DFT results

When the reaction O-H* + HfCp(OMe)3 → O-Hf(C5H5)(OMe)2* + MeOH (with further changes of bonds; HfCp(OMe)3 = (cyclopentadienyl)trimethoxohafnium) on TiN(111), with a full layer of O in the places of the next N, and H on one O in three (0.93 nm² cell, gas at 10 Pa) is calculated with transition-state theory on optB88-vdW//r²SCAN+rVV10 (remark: r2SCAN+rVV10 missed its lab check on sticking probabilities; an upper limit; crowded by its periodic images; no saddle was found; other bonds change too), the lg(r$_{net}$ / s⁻¹) per site, competing pathways excluded, T = 150 °C is 4.1, the lg(r$_{net}$ / s⁻¹) per site, competing pathways excluded, T = 250 °C is 4.1, the lg(r$_{net}$ / s⁻¹) per site, competing pathways excluded, T = 350 °C is 4.1 and the lg(r$_{net}$ / s⁻¹) per site, competing pathways excluded, T = 450 °C is 4.0. We ran TASK on r²SCAN geometries on cadmium-doped GaAs (F-43m) with a dopant concentration of 8.1×10²⁰ atoms/cm³ (3.7% of the gallium replaced) (neutral dopants arranged periodically, fixed undoped r2SCAN cell, without spin-orbit interaction) (remark: the same calculation in HSE06 missed its lab check) and found that its calculated host band gap change from the same number of free holes alone (jellium countercharge, no dopant atoms) is 0.009 eV, its blue shift of the absorption edge of the undoped host at the same hole concentration in jellium is 0.473 eV, its hole effective mass from the plasma frequency (undoped host in jellium, same p) is 0.406 m_0 and its bare plasma frequency ω$_p$ of the pristine host at equal hole density in a uniform neutralising background is 1.66 eV. We ran PBE0-D3(BJ) on gaseous AlEt3(PMe3) and found that its Al-L bond length (L bound through C) is 1.992 Å, its Al-L bond length (L bound through P) is 2.495 Å, its q$_{IAO}$ of the central Al is 0.84 e and its QTAIM charge on the central Al is 2.29 e. When interstitial Ge in diamond cubic Si in Fd-3m (net spin 1 μB at charge +1 and 0 μB at charge 0, in a metastable form at charge 0) is calculated with r²SCAN + one-dimensional multiphonon theory with HSE06 coupling (remark: one charge is never the lowest (negative U); one vibration describes it poorly; from an extrapolated curve; such values missed their lab check badly, and real capture can be far faster), the direct non-radiative multiphonon capture cross-section for holes at 300 K, defect initially in charge state 0 is 1.3e-16 cm². We ran r²SCAN+rVV10 on the reaction O-H* + MoCl5 → O-MoCl4* + HCl at a full inhibitor layer of butyl(dimethylamino)dimethylsilane (bound by SiMe2(nBu)(NMe2) + H* → SiC6H15* + C2H7N; 2.1 per nm²), less one molecule per cell, on a-SiO$_2$ with a surface OH coverage of 4.1 per nm² (1.45 nm² periodic slab model) (remark: one patch of a glass that a learned potential made; the slab has a lower form) and found that its q$_B$(reacting O, TS) from Bader charge analysis is -1.39 e, its q$_B$(reacting H, TS) from Bader charge analysis is 0.51 e, its q$_B$(reacting Mo, TS) from Bader charge analysis is 2.18 e and its q$_B$(reacting Cl, TS) from Bader charge analysis is -0.50 e. When the dipolar dissociation (DD) channel e⁻ + C$_2$F$_5$I → F⁻ + [CF$_3$CFI]⁺ + e⁻ (gas phase) (parent molecule: pentafluoroiodoethane) is calculated with r²SCAN-D4//ωB97X-D3(BJ) (remark: not checked against measurements), the thermochemical onset at 0 K is 10.06 eV. We ran r²SCAN+rVV10 on Sn-doped polar orthorhombic ZrO$_2$ (Pca2₁) with Sn on 12.5% of cation sites (stress-free, one Zr$_{28}$Sn$_4$O$_{64}$ SQS, monodomain, 1 = long axis, 3 = polarization direction with fluorite as the nonpolar reference) (remark: not checked against measurements) and found that its piezoelectric constant e$_{33}$ is -2.62 C m⁻², its piezoelectric constant e$_{31}$ is -3.44 C m⁻², its piezoelectric constant e$_{32}$ is -2.50 C m⁻², its piezoelectric constant e$_{15}$ is -0.44 C m⁻² and its piezoelectric constant e$_{24}$ is 0.47 C m⁻². When interstitial B in α-Si3N4 in P31c (in the growth that favours it most, with chemical potentials relative to the elements of -0.52 eV for B) is calculated with r²SCAN with HSE06 band edges (remark: a lower state may be missing; an unsure finite-size correction; not checked against measurements), the formation energy in the +3 charge state with the Fermi level at the valence band maximum is -0.99 eV and the formation energy in the -5 charge state with the Fermi level at the valence band maximum is 31.27 eV. We ran rev-vdW-DF2 on CCC adsorbed on the Mo(321) surface and found that its minimum adsorbate–surface C–Mo distance is 2.13 Å and its longest C-C bond length in the adsorbate is 1.46 Å. We ran scalar-relativistic PBE0 on the Fe + Cu system (two neutral atoms in free space) (lowest-energy state found, with respect to the isolated atoms) (remark: not checked against measurements) and found that its interaction potential at an internuclear distance of 0.6 Å is 615.1 eV, its interaction potential at an internuclear distance of 0.7 Å is 346.4 eV, its interaction potential at an internuclear distance of 0.8 Å is 206.5 eV, its interaction potential at an internuclear distance of 0.9 Å is 126.2 eV, its interaction potential at an internuclear distance of 1 Å is 77.20 eV and its interaction potential at an internuclear distance of 1.1 Å is 47.51 eV. We ran r²SCAN (VASP) on In on Ru's site at the intrinsic stacking fault on (111) in ruthenium metal in No. 225 (remark: not checked against measurements; the reference site may not be converged) and found that its segregation energy at the site closest to the fault plane (negative = bound) is 0.768 eV and its minimum segregation energy among sites near the fault, negative if attractive is -0.091 eV. When the gas-phase oxidative addition of N$_2$H$_4$ to Pt(CH$_3$)$_2$ to form Pt(CH$_3$)$_2$(NH$_2$)$_2$ is calculated with r²SCAN-D4//ωB97X-D3(BJ) (remark: the same calculation in ωB97M-V missed its lab check on activation energies; spin-contaminated), the enthalpy of the singlet transition state for step 2 of 2 relative to the separated reactants at 298 K is 9.9 kJ mol⁻¹. When an O atom (bonded to 2 Ga and 1 Zn; 2.94 Å from the defect) at an O vacancy holding one H (charge -1; as H on metal; the missing O was bonded to 2 Ga and 1 Zn; nearest metals Ga at 1.8 Å, Zn at 2.0 Å, Ga at 2.8 Å, Zn at 3.1 Å and Zn at 3.6 Å) in low-density amorphous InGaZnO$_4$ (5.24 g/cm³) is calculated with HSE06 on r²SCAN geometries (remark: such values missed their lab check; a learned potential made the glass; it may ionize in a larger cell; metals trap two of the electrons, and in HSE06 such forms are almost never as stable as charge +1), the ¹⁷O QCC (C_Q) is -5.27 MHz. When the etch step CCl4(g) → CCl2 (on 1 O) + 2 Cl (each on 1 Ti) (CCl4 breaking its C-Cl bond) on (110) face of rutile TiO$_2$ without adsorbates (in-plane supercell area: 1.15 nm2) is calculated with r²SCAN+rVV10 (remark: not checked against measurements; sensitive to the slab's thickness), the adsorption energy before reaction (negative if bound) is -0.73 eV and the product energy with respect to the separated reactants is -2.73 eV. When interstitial Mo in monoclinic HfO2 in P21/c (net spin 2 μB at charge +4 and 1 μB at charge +3) is calculated with DFT-r2SCAN (remark: the spin is unsure; an unsure charge correction; such values missed their lab check), the E(q = +4, R$_{eq}$ of q = +3) − E(q = +4, R$_{eq}$ of q = +4) is 0.78 eV, the electron–phonon coupling strength (Huang–Rhys factor) in charge state +4, from the geometry of charge state +3 is 18, the effective phonon frequency ħΩ for charge state +4 in the +4/+3 configuration coordinate diagram is 35 meV, the E(q = +3, R$_{eq}$ of q = +4) − E(q = +3, R$_{eq}$ of q = +3) is 0.79 eV, the electron–phonon coupling strength (Huang–Rhys factor) in charge state +3, from the geometry of charge state +4 is 18 and the effective phonon frequency ħΩ for charge state +3 in the +4/+3 configuration coordinate diagram is 35 meV. We ran DFT-r2SCAN on an O atom (bonded to 1 In and 3 Zn; 2.82 Å from the defect) at an O vacancy holding one H (charge -1; as H on metal; the missing O was bonded to 2 Ga and 1 Zn; nearest metals Ga at 1.8 Å, Zn at 2.0 Å, Ga at 2.4 Å, Zn at 2.5 Å and Zn at 3.1 Å) in In-Ga-Zn oxide (amorphous, 1:3:6 metal atomic ratio) (remark: such values missed their lab check; a learned potential made the glass; it may ionize in a larger cell; metals trap two of the electrons, and in HSE06 such forms are almost never as stable as charge +1) and found that its ¹⁷O QCC (C_Q) is 2.06 MHz and its quadrupolar asymmetry is 0.13.